{"compound": "La4Ni2Pd", "space_group": "Cc", "method": "r2SCAN", "number of 4d electrons per palladium atom in filled states": 9.2, "occupied Pd 4d band centre relative to EF [eV]": -3.39}
{"compound": "HgZnS₂", "space_group": "P-4m2", "method": "r2SCAN", "electron effective mass [m_e]": 0.12}